Computed values

compound; space group; theory; volume [Å³ per atom]
monoclinic Tl₃ZrBr₆; P2₁/c, No. 14; r²SCAN+rVV10; 33.2